Simulation summary

Compound & Space group & Functional & Remark & Result \\
\hline
cubic double perovskite Sr$_2$InSbO$_6$ & - & r2SCAN & has imaginary modes & min. phonon freq. (imag. as negative) -172 cm^-1; maximum phonon wavenumber 822 cm^-1 \\
MgCr$_4$O$_8$ & R$\bar{3}$m, no. 166 & r2SCAN+U & has imaginary modes & min. phonon freq. (imag. as negative) -71 cm^-1 \\